Simulation summary

Calculations on Ca2MnO4 in I4/mmm with r²SCAN+U+rVV10 yield a V/N of 11.4 A^3/atom.